baddeleyite-type HfO2, Br atom occupying an O lattice site (Br_O), charge +2, spin 1/2, on the O site with 3 Hf at a mean 2.08 Å, about C1 symmetry, nucleus: Br with 2 O at 2.34 to 2.55 Å and 4 Hf at 2.52 to 3.00 Å, part of the defect, 2.34 Å from the atom with the most spin by DD-PBE0 on HSE06 geometries (remark: this charge is never the stable one; the isotropic part lacks core polarization) -> isotropic ⁷⁹Br hyperfine coupling a 166 MHz, axial ⁷⁹Br hyperfine coupling b (A∥ = a + 2b) 303 MHz